hydrolysis of the B–N bond in the SiBN cluster model B(OH)₂-NHSiH₃ by H2O in aqueous solution, 3 further explicit waters, in pure water, associative path; ωB97M-V/SMD//B3LYP-D4 (remark: this method missed its lab check); Gibbs free energy barrier at 25 °C (largest rise from the reactants or any preceding minimum): 85.6 kJ mol⁻¹; lg(k/s⁻¹) per bond from Eyring theory in pure H2O at 25 °C: -2.2